First-principles data

compound, space group, method, result
In6PbTe2, I4mm, DFT (r2SCAN), formation energy -0.05 eV per atom
KBaNb2O6, P4/mmm, DFT (r2SCAN), volume 13.3 Å³ per atom